Computed values

With r²SCAN+rVV10, we obtain for the point defect Fe(Ta) (next to 5 Se and 1 Te) in Ta2W2Se7Te (Pm) (1/4 substitution) (remark: doubtful: the run may have ended in a false, metastable or unconverged electronic or spin state) a spin polarisation near the Fermi level of 17.80 % and a cell spin magnetic moment of 0.986 μB.